DFT results

We ran r2SCAN+rVV10 on HCl-adsorbed α-quartz SiO2(0001) (0.7 molecules/nm², initially bare with Si–O–Si termination) (surface area of 1.44 nm² per cell) (remark: a rebuilt layer, which a real surface needn't reach; from a provisional projection) and found that its average Si-O back-bond ICOHP before surface modification (bonds that stay intact, surface Si that receives 1 added Cl) is -9.12 eV and its mean ICOHP of remaining silicon–oxygen back bonds after the modification at surface Si attached to 1 added Cl is -8.79 eV.
When aminated monoclinic HfO2(001), with 3.8 bridging NH2 and 3.8 bridging OH per nm², after replacing 3.8 NH2 per nm² by Cl (1.05 nm² cell) is calculated with r2SCAN+rVV10 (remark: from a provisional projection; the starting surface has a lower form), the average Hf-O back-bond ICOHP before surface modification (bonds that stay intact, surface Hf that receives 1 added Cl) is -5.11 eV and the mean ICOHP of remaining hafnium–oxygen back bonds after the modification at surface Hf attached to 1 added Cl is -4.98 eV.
We ran r2SCAN+rVV10 on InGaZnO4 (amorphous, initially bare) after O → S substitution at 12.0 nm⁻² (surface area of 1.16 nm² per cell) (remark: a rebuilt layer, which a real surface needn't reach; from a provisional projection; one patch of a glass that a learned potential made; the slab may be too thin) and found that its average In-O back-bond ICOHP before surface modification (bonds that stay intact, surface In that receives 1 added S) is -3.79 eV and its mean ICOHP of remaining indium–oxygen back bonds after the modification at surface In attached to 1 added S is -3.82 eV.